Pb$_2$Sn$_2$CdS$_5$ in R3m, No. 160 | MACE-MPA-0 (machine-learned potential) | lowest ω$_{opt}$(Γ) (< 0 if imaginary): 30.36 cm^-1
SrCaP4 in C2 | vdW-DF3-opt1 (remark: doubtful: the k-mesh, or the interpolation on it, may be too coarse) | DOS within ~0.2 eV of E$_F$: 0.283 states/eV per atom
C$_{12}$H$_{18}$Cd$_2$Cl$_4$N$_6$S$_2$ in P$\bar{1}$, No. 2 | HSE06+D3 | electron effective mass: 2.65 mₑ
tin ditelluride in Fd$\bar{3}$m, No. 227 | DFT-PBEsol | ΔH$_f$: -0.11 eV/atom
Pb$_3$GeSe$_4$ in R$\bar{3}$m, No. 166 | GFN1-xTB (tight binding) | mean atomic volume: 24.2 A^3/atom
FePt2Ga in P4/mmm | DFT-r2SCAN | ΔH$_f$: -0.45 eV/atom
Zr2SnS2Se4 in P3m1 | vdW-DF2 (remark: doubtful: it includes the strain energy of another functional's geometry) | ΔH$_f$: -1.11 eV/atom
Sb$_4$N$_6$O in Pnnm, No. 58 | DFT-r2SCAN | calculated E$_g$ (direct): 1.520 eV
NaCaHfNbO$_6$ in F$\bar{4}$3m, No. 216, on the lattice of NaSrHfNbO6 | DFT-PBEsol (remark: doubtful) | hole conductivity effective mass (directional harmonic mean): 1.479 mₑ
W$_2$IrCo$_2$Si$_4$ in P3m1, No. 156 | DFT-PBEsol | bulk elastic modulus: 217 GPa
C$_6$H$_6$S$_6$ in P2$_1$/c, No. 14, at 4.5 GPa | DFT-r2SCAN | electron effective mass: 1.36 mₑ
Ru$_4$Ir$_5$ in I4/mmm, No. 139 | DFT-PBEsol (remark: without LO-TO splitting) | highest Γ-point phonon frequency: 243 cm^-1
Ga$_4$NP$_3$ in P3m1, No. 156 | PBEsol+D3(BJ) (remark: doubtful: it includes the strain energy of another functional's geometry) | ΔH$_f$: -0.22 eV/atom
Sr$_2$Ni$_6$Sn in C2/m, No. 12 | DFT-HSE06 | DOS within ~0.2 eV of E$_F$: 0.294 states/eV per atom
GdLu$_5$N$_6$ in C2/m, No. 12 | DFT-HSE06 (remark: doubtful: it includes the strain energy of another functional's geometry) | ΔH$_f$: -1.82 eV/atom
B2 AgSc, +1% biaxial strain in the (001) plane | DFT-r2SCAN (remark: without LO-TO splitting) | highest Γ-point phonon frequency: 164 cm^-1
Nb$_5$WSi$_4$ in P4/mmm, No. 123 | PET-OMat-S (machine-learned potential) | mean atomic volume: 16.1 A^3/atom
Pb$_2$SnNb$_3$O$_9$ in Cmmm, No. 65 | WC | DOS within ~0.4 eV of E$_F$: 0.377 states/eV per atom
Ba$_2$PdCu$_3$Ga$_4$ in P$\bar{4}$m2, No. 115 | DFT-PBEsol | lowest ω$_{opt}$(Γ) (< 0 if imaginary): 33.41 cm^-1
CsGeO$_6$Br in P312, No. 149 | AM05 | lowest ω$_{opt}$(Γ) (< 0 if imaginary): 54.37 cm^-1
Co$_7$Al in Fm$\bar{3}$m, No. 225, +2.25% biaxial strain in the (001) plane | AM05 | DOS within ~0.2 eV of E$_F$: 1.462 states/eV per atom | spin polarization near the Fermi level: -54.03 % | maximum site-projected spin moment: 1.405 Bohr magnetons | strain energy E$_s$: 7.318 meV per atom | mean in-plane normal stress in the tension-positive convention: 4.369 GPa
BaCa$_4$Bi$_2$O$_2$ in Pmm2, No. 25 | DFT-r2SCAN | ΔH$_f$: -1.94 eV/atom
C2F6Hg2O6S2 in P-1 | DD-RSH-CAM | calculated electronic band gap: 6.93 eV
Sb$_2$Al$_3$PAs$_4$ in Imm2, No. 44 | PET-OMat-S (machine-learned potential) | lowest ω$_{opt}$(Γ) (< 0 if imaginary): -67.04 cm^-1